Calculated properties

Q: What does r²SCAN with HSE06's shift give for amorphous Si–C–N–H (45 at.% Si, 22 at.% C, 11 at.% N and 22 at.% H, ρ = 2.372 g/cm³) (remark: a learned potential made the glass; this method failed a lab check: refractive index)?
A: The n(633 nm) is 2.603.

Q: What does r²SCAN with HSE06's shift give for amorphous Zn77Ga23 oxide (remark: a learned potential made the glass)?
A: The n(633 nm) is 1.991.

Q: What does r²SCAN with HSE06's shift give for amorphous Ge30Zn29Sn24Si17 oxide (remark: a learned potential made the glass)?
A: The n(633 nm) is 1.826.

Task: estimate the r²SCAN with HSE06's shift result for amorphous Zn0.5In0.39Sn0.11O1.3 (remark: a learned potential made the glass).
Answer: n(633 nm) 2.134

Q: What does r²SCAN with HSE06's shift give for amorphous Zn55Al23Sn15Ga7 oxide (remark: a learned potential made the glass)?
A: The n(633 nm) is 1.928.

Q: What does r²SCAN with HSE06's shift give for amorphous Sn0.54In0.46O1.77 (remark: a learned potential made the glass)?
A: The n(633 nm) is 2.116.

Task: estimate the r²SCAN with HSE06's shift result for amorphous Sn65Al30In5 oxide (remark: a learned potential made the glass).
Answer: n(633 nm) 1.969

Task: estimate the r²SCAN with HSE06's shift result for amorphous In0.72Mg0.28O1.36 (remark: a learned potential made the glass).
Answer: n(633 nm) 2.050

Q: What does r²SCAN with HSE06's shift give for amorphous In0.6Sn0.24Si0.16O1.7 (remark: a learned potential made the glass)?
A: The n(633 nm) is 1.993.

Task: estimate the r²SCAN with HSE06's shift result for amorphous Sn45In29Zn18Ga8 oxide (remark: a learned potential made the glass).
Answer: n(633 nm) 2.093

Q: What does r²SCAN with HSE06's shift give for amorphous Si51Al38La11 oxynitride with 41% N (remark: a learned potential made the glass)?
A: The n(633 nm) is 1.872.

Task: estimate the r²SCAN with HSE06's shift result for amorphous Sn0.65Al0.26Mg0.09O1.78 (remark: a learned potential made the glass).
Answer: n(633 nm) 1.962

Task: estimate the r²SCAN with HSE06's shift result for amorphous In66Sn23Al11 oxide (remark: a learned potential made the glass).
Answer: n(633 nm) 2.062

Q: What does r²SCAN with HSE06's shift give for amorphous In0.64Ge0.18Sn0.18O1.68 (remark: a learned potential made the glass)?
A: The n(633 nm) is 2.052.

Task: estimate the r²SCAN with HSE06's shift result for amorphous In0.43Sn0.32Al0.25O1.66 (remark: a learned potential made the glass).
Answer: n(633 nm) 1.995

Q: What does r²SCAN with HSE06's shift give for amorphous C35H30Si21N14 at 2.013 g/cm³ (remark: a learned potential made the glass; this method failed a lab check: refractive index)?
A: The n(633 nm) is 2.276.

Q: What does r²SCAN with HSE06's shift give for amorphous In0.5Zn0.3Sn0.2O1.45 (remark: a learned potential made the glass)?
A: The n(633 nm) is 2.121.

Task: estimate the r²SCAN with HSE06's shift result for amorphous Zn55Ga38In7 oxide (remark: a learned potential made the glass).
Answer: n(633 nm) 1.973

Task: estimate the r²SCAN with HSE06's shift result for amorphous Si67La20Al13 oxide (remark: a learned potential made the glass).
Answer: n(633 nm) 1.607

Task: estimate the r²SCAN with HSE06's shift result for amorphous In71Ga19Si10 oxide (remark: a learned potential made the glass).
Answer: n(633 nm) 2.018

Q: What does r²SCAN with HSE06's shift give for amorphous Zn0.57In0.25Sn0.18O1.3 (remark: a learned potential made the glass)?
A: The n(633 nm) is 2.119.

Task: estimate the r²SCAN with HSE06's shift result for amorphous Sn68Zn23Hf9 oxide (remark: a learned potential made the glass).
Answer: n(633 nm) 2.063

Task: estimate the r²SCAN with HSE06's shift result for amorphous Si54N46 at 2.952 g/cm³ (remark: a learned potential made the glass; this method failed a lab check: refractive index).
Answer: n(633 nm) 2.769

Task: estimate the r²SCAN with HSE06's shift result for amorphous Sn0.54Si0.3In0.08Mg0.08O1.88 (remark: a learned potential made the glass).
Answer: n(633 nm) 1.864

Q: What does r²SCAN with HSE06's shift give for amorphous In0.94Sn0.06O1.53 (remark: a learned potential made the glass)?
A: The n(633 nm) is 2.166.

Q: What does r²SCAN with HSE06's shift give for amorphous Zn0.68Sn0.32O1.32 (remark: a learned potential made the glass)?
A: The n(633 nm) is 2.100.

Q: What does r²SCAN with HSE06's shift give for amorphous Si–C–N–H (10 at.% Si, 56 at.% C, 8 at.% N and 26 at.% H, ρ = 2.795 g/cm³) (remark: a learned potential made the glass; this method failed a lab check: refractive index)?
A: The n(633 nm) is 2.543.

Task: estimate the r²SCAN with HSE06's shift result for amorphous Si0.57C0.43 (ρ = 2.564 g/cm³) (remark: a learned potential made the glass; this method failed a lab check: refractive index).
Answer: n(633 nm) 3.251

Q: What does r²SCAN with HSE06's shift give for amorphous Sn0.49Zn0.39Zr0.12O1.61 (remark: a learned potential made the glass)?
A: The n(633 nm) is 2.070.

Q: What does r²SCAN with HSE06's shift give for amorphous Ga0.68In0.32O1.5 (remark: a learned potential made the glass)?
A: The n(633 nm) is 1.977.

Task: estimate the r²SCAN with HSE06's shift result for amorphous Si0.45C0.39N0.16 (ρ = 2.355 g/cm³) (remark: a learned potential made the glass; this method failed a lab check: refractive index).
Answer: n(633 nm) 2.493

Task: estimate the r²SCAN with HSE06's shift result for amorphous Si0.42N0.53O0.05 (ρ = 2.909 g/cm³) (remark: a learned potential made the glass; this method failed a lab check: refractive index).
Answer: n(633 nm) 2.007